[HSE06] aluminum nitride, -2.25% uniaxial strain along [11-20]: computed smallest direct gap = 5.726 eV; vs experiment: unstrained AlN (wurtzite, P63mc): band gap 6.1 eV (0 K)
[GLLB-SC] LiC (space group Immm), +1% biaxial strain in the (010) plane: computed smallest direct gap = 5.877 eV